{"formula": "CaZnGa3", "case": "(100) film, about 8 Å thick, with Mg for the outermost Ca", "xc": "HSE06", "remark": "doubtful", "work function [eV]": 4.2}
{"formula": "Cu4PdSb3Sr2", "sg": "P-4m2", "xc": "r2SCAN", "density of states within about 0.4 eV of the Fermi level [states/eV per atom]": 0.277}
{"formula": "CN2Nb2W", "sg": "P-6m2", "case": "S-for-N substitution, on 1 of 8 sublattice sites", "xc": "r²SCAN-L", "density of states within about 0.4 eV of the Fermi level [states/eV per atom]": 0.260}
{"formula": "AlBNP", "sg": "P3m1", "xc": "PBEsol", "volume [Å³/atom]": 11}
{"formula": "CsLiCu2Br4", "sg": "I222", "xc": "MS0", "electron effective mass [m_e]": 0.58}
{"formula": "KInCl3", "sg": "R3", "xc": "HSE06", "calculated widest gap near the Fermi level [eV]": 3.005, "calculated gap between filled and empty levels [eV]": 3.005}
{"formula": "Au8V(0 0 1) slab", "sg": "I4/mmm", "case": "8.0 Å slab", "xc": "PBEsol", "remark": "not the ground state", "work function [eV]": 5.0}
{"formula": "CdHgS2", "sg": "I-42d", "case": "(110) surface, 4.1 Å film", "xc": "r2SCAN", "calculated smallest direct gap [eV]": 1.913}
{"formula": "Pb2AlNbO6", "sg": "Fm-3m", "xc": "DD-RSH-CAM", "calculated widest gap near the Fermi level [eV]": 4.146, "calculated gap between filled and empty levels [eV]": 4.146}
{"formula": "YSc5S6", "sg": "C2/m", "xc": "HSE06", "calculated band gap [eV]": 0.0}
{"formula": "wurtzite ZnSe", "sg": "P63mc", "case": "Ag substituting for Zn, 1 in 18", "xc": "r2SCAN", "substitution energy [eV]": 2.2}
{"formula": "Mg15Si", "sg": "P-6m2", "xc": "PBEsol", "density of states within about 0.4 eV of the Fermi level [states/eV per atom]": 0.404}
{"formula": "Ir11PdTa4", "sg": "Amm2", "case": "dopants on nearby sites", "xc": "r²SCAN+SOC", "remark": "doubtful: it includes the strain energy of another functional's geometry", "interaction energy of the pair (negative for attraction) [eV]": -0.039}
{"formula": "CaC2-type C2Y", "case": "Nb-for-Y substitution, on 1 of 8 sublattice sites", "xc": "PBEsol", "density of states within about 0.4 eV of the Fermi level [states/eV per atom]": 0.264}
{"formula": "CSi4Sn(1 0 0) slab", "sg": "Imm2", "case": "3.6 Å slab", "xc": "LDA", "electron affinity [eV]": 4.0}
{"formula": "Al12Mo", "sg": "Im-3", "case": "neutral Al self-interstitial, supercell of 52 atoms, under molybdenum-rich conditions", "xc": "r2SCAN", "remark": "doubtful", "formation energy [eV]": 2.1}
{"formula": "AsNZr2(1 1 0) slab", "sg": "P4/mmm", "case": "7.6 Å slab", "xc": "PBEsol", "remark": "doubtful", "density of states within about 0.2 eV of the Fermi level [states/eV per atom]": 0.489}
{"formula": "Ag3PTe4(1 0 0) slab", "sg": "Pmn2_1", "case": "17.3 Å slab", "xc": "HSE03", "remark": "doubtful: it includes the strain energy of another functional's geometry", "surface energy [J/m2]": 0.2}
{"formula": "CaPuO4", "sg": "R-3m", "case": "(11-20) surface, 7.7 Å film", "xc": "HSE06", "remark": "doubtful", "calculated band gap [eV]": 1.2}
{"formula": "Hf2NbS8Zr", "sg": "Pm", "case": "two-dimensional crystal, 2-layer stack", "xc": "r²SCAN+D3(BJ)", "calculated band gap [eV]": 0.0}
{"formula": "InSSb", "sg": "C2/m", "case": "two-dimensional crystal, 1 layer thick", "xc": "optB86b-vdW", "electron affinity [eV]": 3.7}
{"formula": "LiMoO4Rb", "sg": "Cc", "case": "Pd-for-Li substitution, on 1 of 4 sublattice sites", "xc": "DD-PBE0", "calculated gap between filled and empty levels [eV]": 5.218, "net spin moment of the cell [μB]": 1, "largest spin moment on one atom [μB]": 0.717}
{"formula": "AlHfNi(10-10) slab", "sg": "P-62m", "case": "17.7 Å slab", "xc": "v2-sregTM", "work function [eV]": 4.0}
{"formula": "N3Nb2Ti", "sg": "P-6m2", "case": "H-for-N substitution (site 2 of 3), 16.7% H-doped", "xc": "mBEEF", "density of states within about 0.4 eV of the Fermi level [states/eV per atom]": 0.374}
{"formula": "AgBr6MnSnTl", "sg": "R3", "xc": "LDA", "remark": "doubtful", "electron effective mass [m_e]": 1.68}
{"formula": "Se4Zr3(1 1 0) slab", "sg": "C2/m", "case": "10.4 Å slab", "xc": "PET-MAD-S 1.6 (machine-learned potential)", "surface energy [J/m2]": 0.8}
{"formula": "CsMgTe2Tl", "sg": "C2/m", "xc": "r2SCAN", "bulk modulus [GPa]": 13}
{"formula": "Ga2Sc2Zr", "sg": "P4/mbm", "case": "Zn-for-Ga substitution, on 1 of 12 sublattice sites", "xc": "r2SCAN", "substitution energy [eV]": 0.8}
{"formula": "Ta2VMo3", "sg": "P4/mmm", "xc": "PBEsol", "density of states within about 0.2 eV of the Fermi level [states/eV per atom]": 0.677, "shear modulus (Hill average) [GPa]": 73.46, "Young's modulus (Hill average) [GPa]": 200.3, "elastic constant C11 [GPa]": 397.1, "elastic constant C12 [GPa]": 162.5, "elastic constant C13 [GPa]": 168.2}
{"formula": "VS", "sg": "Pnma", "case": "(110) surface, 4.1 Å film", "xc": "vdW-DF-cx", "work function [eV]": 4.2}
{"formula": "CuGaSTe", "sg": "Cc", "xc": "PBEsol", "electron effective mass [m_e]": 0.08}
{"formula": "Cd4NaP3(11-20) slab", "sg": "R-3m", "case": "8.6 Å slab", "xc": "PBEsol+D3(BJ)", "ionization potential [eV]": 4.4}